Computed values

orthorhombic BaYCuS3 (Cmcm, no. 63) was studied in GW (G0W0 from r²SCAN), where its calculated minimum direct band gap equals 2.65 eV, its calculated energy gap including spin-orbit interaction equals 2.47 eV and its calculated direct band gap with SOC equals 2.65 eV.